Sm4Re3Al5 (space group C2221), (110) surface by r²SCAN → surface formation energy 1.45 J m-2